| Compound | Symmetry | System | Method | Remark | Result |
|---|---|---|---|---|---|
| amorphous ternary oxide containing gallium and zinc in a mole ratio of 2 to 1 | - | Ga atom (bonded to 5 O; 3.59 Å from the defect) at an O vacancy holding one H (charge +1; as H on metal; the missing O was bonded to 2 Ga and 1 Zn; nearest metals Ga at 1.8 Å, Zn at 2.2 Å, Ga at 2.8 Å, Ga at 3.1 Å and Ga at 3.3 Å) | HSE06 on r²SCAN geometries | such values missed their lab check; a learned potential made the glass | C_Q(⁷¹Ga) 11.3 MHz |
| gaseous MoCl4(NEtMe) | - | name: tetrachloro(ethylmethylamido)molybdenum | r²SCAN-D4//ωB97X-D3(BJ) | not checked against measurements | vertical IE 7.93 eV; EA_v 2.53 eV; adiabatic electron affinity 3.26 eV; negative-ion vertical detachment energy 3.31 eV |
| clean Mo(110) surface | - | triethylaluminium adsorbed on a full inhibitor layer of (dimethylamino)trimethylsilane (bound by SiMe3(NMe2) → SiC5H14N* + ½ H2; 2.0 per nm²), 1.54 nm² periodic slab model | r²SCAN+rVV10 | not checked against measurements; the inhibitors move aside, over an unknown barrier | ΔE_ads for the molecularly adsorbed state (negative = stable) -1.56 eV |
| nitrogen substituting for oxygen in amorphous gallium zinc oxide with Ga:Zn = 1:1 | - | where the host O had one 1.79 Å bond to Ga and two bonds to Zn of 1.90 and 1.95 Å | HSE06 hybrid DFT | a learned potential made the glass; not checked against measurements, and a related check on crystals missed; one site in one model | energy change on filling the oxygen vacancy from ½N2 (charge 0 before and -1 after, Fermi level at the conduction band edge, negative if favourable) 0.08 eV; energy change on filling the oxygen vacancy from ½N2 (charge +2 before and -1 after, Fermi level at the conduction band edge, negative if favourable) -1.74 eV |
| unsupported monoclinic θ-Al2O3(001) film (C2/m, 6 cation layers) | - | hkl for a 11.8 × 2.9 × 5.6 Å cell, 2×1 in-plane cell, +3 H2O per face per 34 Å² | r²SCAN+rVV10 | this method missed its lab check | E_surf (mean of both faces, relative to the crystal and free H2O at 0 K) -0.5 J/m2; E_ads per H2O on the clean slab (negative if exothermic) -2.273 eV |
| the reaction Nb(CH2)* → Nb* + CH2* on Si-terminated NbSi2(10-12) | - | - | rev-vdW-DF2 | - | d(Nb–C) at the transition state for the bond being cleaved 2.88 Å; transition-state imaginary-mode wavenumber with immobile slab atoms, sign dropped 82 cm-1; transition-state net Bader charge of the adsorbate -0.42 e; zero-point energy contribution to the forward activation barrier -0.03 eV |
| clean Co(0001) surface | - | reaction AlMe2(OiPr) → AlMe(OiPr)* + Me* (AlMe2(OiPr) = isopropoxodimethylaluminium), 0.84 nm² periodic slab model | RPBE//r²SCAN+rVV10 | not checked against measurements | energy of the adsorbed products relative to the separated reactants -0.24 eV |
| amorphous SiO2 surface with an OH density of 4.1 nm⁻² | - | MoO2Cl2 adsorbed on a full inhibitor layer of benzotriazole (bound by benzotriazole + OH* → C6H4N3* + H2O; 2.1 per nm²), 1.45 nm² periodic slab model | transition-state theory on rev-vdW-DF2//r²SCAN+rVV10 | not checked against measurements; one patch of a glass that a learned potential made; the slab has a lower form; with estimated vibrations | Arrhenius parameter Ea of molecular desorption at 400 °C 0.93 eV; log10 k_des (k_des in s⁻¹) for desorption of the intact molecule at 250 °C 8.3; log10 k_des (k_des in s⁻¹) for desorption of the intact molecule at 400 °C 10.3; log10 k_des (k_des in s⁻¹) for desorption of the intact molecule at 550 °C 11.6 |
| benzene adsorbed on hydroxylated anatase TiO2(001), with 4.7 terminal OH per nm² | - | coverage 0.78 per nm², intact | ωB97M-V//r²SCAN+rVV10 | not checked against measurements; the real surface's reconstruction is left out | ΔE_ads (negative means binding) -0.59 eV |
| clean TiN(100) | - | tricarbonyl(cycloheptatriene)molybdenum adsorbed on a full inhibitor layer of butylphosphonic acid (bound by BuPO3H2 → PC4H10O3* + ½ H2; 5.6 per nm²), less one molecule per cell,, 1.78 nm² periodic slab model | transition-state theory on optB88-vdW//r²SCAN+rVV10 | not checked against measurements; its electronic state is in doubt; with estimated vibrations | log10 k_des (k_des in s⁻¹) for desorption of the intact molecule at 150 °C 10.5; log10 k_des (k_des in s⁻¹) for desorption of the intact molecule at 250 °C 12.0; log10 k_des (k_des in s⁻¹) for desorption of the intact molecule at 350 °C 12.9 |
| hexafluoroacetylacetone (enol) adsorbed on Si0.5Ge0.5(100), with OH on each dimer's Si and H on its Ge, on alternate sides of the row | - | coverage 0.82 per nm², intact | ωB97M-V//r²SCAN+rVV10 | not checked against measurements; one random arrangement of the alloy; at best metastable, as a reacted form is lower in r2SCAN+rVV10 | ΔE_ads (negative means binding) -0.64 eV |
| reaction Rh(EtCp)(chd)(g) + 69/2 H2O2(g) → Rh(s) + 13 CO2(g) + 43 H2O(g) | - | chd: 1,3-cyclohexadiene | optB88-vdW//rev-vdW-DF2 | this method missed its lab check, putting depositions too far uphill | electronic reaction energy ΔEr -106.52 eV; ΔG at 200 °C with each gas at 1 bar -120.55 eV; ΔG at 300 °C with each gas at 1 bar -123.33 eV; ΔG at 400 °C with each gas at 1 bar -126.02 eV |
| CH2C(CH)CH2_ads → CH2C(C)CH2_ads + H_ads on aluminum-terminated RuAl(100) | - | - | harmonic transition-state theory on r²SCAN+rVV10//rev-vdW-DF2 | the same calculation in rev-vdW-DF2 missed its lab check on barriers; the barrier may be too low, as DFT didn't follow the whole path | log10 k_fwd (s⁻¹) at 200 °C 0.3; log10 k_fwd (s⁻¹) at 300 °C 2.6; log10 k_fwd (s⁻¹) at 400 °C 4.1; log₁₀(k_−1/s⁻¹), reverse step, per site with θ = 1 for each reacting adsorbate, T = 300 °C 7.1 |
| amorphous HfO2 with 6.7 OH per nm² | - | reaction Ru(tmm)(CO)3 → Ru(tmm)(CO)2* + CO (Ru(tmm)(CO)3 = tricarbonyl(trimethylenemethane)ruthenium) at a full inhibitor layer of aniline (bound by aniline + OH* → C6H6N* + H2O; 4.2 per nm²), less one molecule per cell,, 1.19 nm² cell, gas at 10 Pa | transition-state theory on r²SCAN+rVV10 | not checked against measurements; from a constrained structure, not a true saddle; one patch of a glass that a learned potential made; with estimated vibrations | Arrhenius activation energy of the reaction from the adsorbed state at 250 °C 2.39 eV; log10(ν / s⁻¹) of the reaction out of the adsorbed state at 250 °C 13.2; base-10 logarithm of the unimolecular rate constant from the adsorbed state in s⁻¹ at 250 °C -9.8; log10 of the fraction of impinging molecules that react at 250 °C -22.9 |
| alpha-Si3N4 | P31c, no. 159 | Re dopant on a Si site (ReSi), substitutional on Wyckoff letter c (multiplicity 6), nitrogen coordination number 4, mean neighbour distance 1.74 Å | r²SCAN with HSE06 band edges | spin-orbit coupling matters here, and is left out; less sure for a partly filled d or f shell; the host's gap may be too narrow | (+2/+1) defect level above the top of the valence band 0.73 eV; (+2/+1) defect level below the bottom of the conduction band 5.40 eV; (+1/0) defect level above the top of the valence band 2.61 eV; (+1/0) defect level below the bottom of the conduction band 3.52 eV; (0/-1) defect level above the top of the valence band 3.71 eV; (0/-1) defect level below the bottom of the conduction band 2.42 eV |
| hydroxylated wurtzite ZnO(0001) carrying 5.6 μ-OH per nm², after 5.5 HCl per nm² were adsorbed | - | in-plane supercell area: 1.08 nm2 | r²SCAN+rVV10 | a rebuilt layer, which a real surface needn't reach; the polar slab has an unscreened field | initial mean Bader charge of surface O later bonded to 1 added H -1.25 e; ⟨q_Bader⟩ after modification, surface O coordinated by 1 added H -1.23 e; mean d(O–Zn) of intact back bonds, pre-modification, surface O receiving 1 added H 2.167 Å; mean bond distance from surface O carrying 1 added H to its back-bonded Zn neighbors, intact bonds, after modification 1.999 Å |
| gaseous Si(OH) | - | name: hydroxosilicon | ωB97M-V//ωB97X-D3(BJ) | not checked against measurements | vertical IE 6.80 eV; IP_ad 6.42 eV; EA_v 0.21 eV; adiabatic electron affinity 0.31 eV; negative-ion vertical detachment energy 0.42 eV |
| CH3NHCHCH2 adsorbed on Co/Si-terminated CoSi(100) | - | - | rev-vdW-DF2 | this method missed its lab check on binding energies | free energy of adsorption with harmonic vibrational contributions at 200 °C and 10 Pa -0.37 eV; free energy of adsorption with harmonic vibrational contributions at 300 °C and 10 Pa -0.08 eV; free energy of adsorption with harmonic vibrational contributions at 400 °C and 10 Pa 0.21 eV |
| beta-Ga2O3 | C2/m | Cu on Ga's site, charge 0, spin 1, on the Ga site with 6 O at a mean 2.00 Å, about Cs symmetry, nucleus: O with 3 Ga at 1.87 to 2.08 Å and 1 Cu at 1.98 Å, 1.98 Å from the atom with the most spin | r²SCAN on HSE06 geometries | the sign means little, as η is near 1 | ¹⁷O NQCC 2.10 MHz |
| Sb adatom on free-standing monolayer GaS | - | - | rev-vdW-DF2 | such values missed their lab check | (0/-1) defect level above the top of the valence band 2.33 eV; (0/-1) defect level below the bottom of the conduction band 0.10 eV; vacuum-referenced (0/-1) charge transition level -4.12 eV |
| gaseous TiH2Cl | - | name: chlorodihydridotitanium | ωB97M-V without VV10//ωB97X-D3(BJ) | not checked against measurements | rotationally averaged electronic polarisability in the static limit 8.60 Å³ |
| COH on the Al-terminated (110) surface of Al3Ta | - | - | rev-vdW-DF2 | - | smallest bond length between C of the adsorbate and Al of the surface 2.00 Å; smallest bond length between C of the adsorbate and Ta of the surface 2.14 Å; C–O bond length in the adsorbate 1.38 Å; O–H bond length in the adsorbate 0.99 Å |
| gaseous SnBrI | - | name: bromoiodotin | CCSD(T)//ωB97X-D3(BJ) | not checked against measurements; probably a little low, as the bonds to iodine come out too short | EA_v 1.56 eV; negative-ion vertical detachment energy 1.87 eV |
| rhombohedral InGaZnO4 (R3m) with Lu substituting for 25% of the In (3.1×10²¹ dopants per cm³) | - | crystalline, separate Ga and Zn layers, periodic dopants (q = 0), undoped r2SCAN cell, w/o SOC | HSE06 on r²SCAN geometries | not checked against measurements | root-mean-square matrix element for electron scattering by dopants, multiplied by the cell volume, at wavevector transfer 1.12 Å⁻¹ and 2.69 eV from the band edge 11 eV Å³ |